First-principles data

B2 Fe1 Mo1 (Pmc2<sub>1</sub>)
functional: r2SCAN
D(E) averaged from about 0.2 eV below to about 0.2 eV above E<sub>F</sub>: 0.467 states/eV per atom
DOS spin polarization near E<sub>F</sub>: -25.24 %
largest atomic spin magnetic moment: 2.327 Bohr magnetons

ordered Sn<sub>0.25</sub>Si<sub>0.75</sub> (P-4m2)
functional: PET-OMAD-S (machine-learned potential)
bulk modulus: 71 GPa